Bi5Hg2Li5 (P4mm) by r²SCAN+rVV10 -> solar absorptivity of a planar surface 18 %, LSPR quality factor −ε′/ε″ (λ = 633 nm) 1.63, reflectance at 633 nm 83 %, light transmittance τ_v of a layer of thickness 10 nm under daylight illumination 28 %, polarised reflectance contrast ΔR at 633 nm 14 points
Ti2NbSn (Fm-3m) by r2SCAN -> average volume per atom 18 A^3/atom
NaCdP (Pnma) by r2SCAN -> computed smallest valence-to-conduction band separation at the same k-point 0.65 eV
InTe (P6_3/mmc) by r²SCAN+rVV10 -> average electron effective mass 0.28 m₀ [observed: InTe (tetragonal, I4/mcm): electron mass 0.09 m_e]